Simulation summary

| compound | space group | theory | B<sub>0</sub> [GPa] |
|---|---|---|---|
| Hf<sub>2</sub>CuAs | P2<sub>1</sub>/m | r2SCAN meta-GGA | 153 |